Calculated properties

At the rev-vdW-DF2//r²SCAN+rVV10 level, the reaction H2S(g) → S(surface) + H2(g) on Ge(100)-p(2×2) + 6.3 S/nm², adsorbed on the bare buckled-dimer surface (1.28 nm^2 surface supercell) (remark: r2SCAN+rVV10 missed its lab check on metals; a rebuilt layer, which a real surface needn't reach) shows a mean reaction energy (from zero up to this coverage) of -0.95 eV.